Tb3CuGeSe7 (P63): theory against experiment

Density. Calculations give 6.87 g/cm³ with DFT-r2SCAN and 6.9 g/cm³ with DFT-HSE06. Experiment gives 6.985 g/cm³ (hexagonal, calculated from X-ray cell).